First-principles data

With r²SCAN, we obtain for an O vacancy with added S near the interface of amorphous HfO2 on amorphous In2O3 (2.4 Å into the amorphous In2O3 from interface 1) (remark: one site in one model; a lower structure may be missing; the passivant doesn't stay bonded at the defect; a nearby site is lower; a lower state of another sort isn't counted; includes a wider rearrangement of the stack; not checked against measurements) a passivation reaction energy (negative if exothermic) exchanging atoms with orthorhombic S8 (Fermi level at mid-gap of amorphous In2O3) of -2.01 eV and a passivation reaction energy (negative if exothermic) from H2S, releasing H2 (Fermi level at mid-gap of amorphous In2O3) of -1.73 eV.
Calculations on an O vacancy with added S near the interface of HfO2/SiO2 on Si0.75Ge0.25(001) strained to Si (0.1 Å into the amorphous SiO2 from interface 1, the upper (001) face of Si0.75Ge0.25 against SiO2) with r²SCAN (remark: one site in one model; not checked against measurements) yield a passivation reaction energy (negative if exothermic) exchanging atoms with orthorhombic S8 (Fermi level at mid-gap of Si0.75Ge0.25) of -0.91 eV and a passivation reaction energy (negative if exothermic) from H2S, releasing H2 (Fermi level at mid-gap of Si0.75Ge0.25) of -0.63 eV.
Calculations on V_O+S near the SiO2/4H-SiC polar-face interfaces (depth 0.9 Å in a-SiO2 from interface 1, on Si-face 4H-SiC (0001)) with HSE06 (remark: one site in one model; not checked against measurements) yield a passivation reaction energy (negative if exothermic) exchanging atoms with orthorhombic S8 (Fermi level at mid-gap of 4H-SiC) of -0.60 eV and a passivation reaction energy (negative if exothermic) from H2S, releasing H2 (Fermi level at mid-gap of 4H-SiC) of -0.18 eV.